Computed values

We ran RPBE//rev-vdW-DF2 on CH3C(CH2)N adsorbed on Al-terminated NiAl(100) (remark: the same calculation in rev-vdW-DF2 missed its lab check) and found that its reaction energy to form it from the gases CH$_4$, NH$_3$ and H$_2$ is 2.37 eV.
We ran rev-vdW-DF2 on the reaction SiHF2* → SiF2* + H* on Pt(111) (remark: this method missed its lab check; the saddle is mainly another motion than the bond's breaking) and found that its transition-state energy relative to the adsorbed reactant is 0.06 eV.
When the point defect Ca$_\text{Al}$ in Al$_7$BN$_8$ (Cm) (ordered alloy, Wyckoff position 4b, coordinated by 4 N at an average distance of 1.90 Å) is calculated with HSE06 (remark: this charge state isn't settled), the nearest-neighbour Ca–N distance, charge state +3 is 2.14 Å, the Ca displacement from the ideal lattice site, charge state +3 is 1.05 Å, the nearest-neighbour Ca–N distance, charge state +2 is 2.16 Å, the Ca displacement from the ideal lattice site, charge state +2 is 0.90 Å, the nearest-neighbour Ca–N distance, charge state -1 is 2.15 Å and the Ca displacement from the ideal lattice site, charge state -1 is 0.06 Å.
We ran r2SCAN with HSE06 band edges on the point defect Nb$_\text{Y}$ in Y$_3$Al$_5$O$_{12}$ garnet (remark: the carriers may be the host's own; a charge may not be stable) and found that its lower limit of the stable charge states is -1 e.